Computed values

crystal	functional	remark	diffusion barrier along [001] [eV]	diffusion barrier along [13̄0] [eV]	excess migration barrier over bulk for the easiest direction [eV]	migration barrier in the easiest direction minus the bulk's, plus the segregation energy [eV]
diffusion of the interstitial B along the Σ5 (310)[001] symmetric tilt grain boundary in CsCl-type RhAl	r2SCAN meta-GGA	not checked against measurements	0.95	3.28	0.31	-4.24